Computed values

1. h-BN (P6_3/mmc, no. 194), V_N–V_B pair, at the measured lattice, charge 0, atom: B with 2 N at 1.44 to 1.49 Å and 1 B at 1.94 Å, 1.3 Å from the defect: DFT-r2SCAN Bader charge of B (ground state) 1.47 e, change in the Bader charge of B (from the perfect crystal) -0.75 e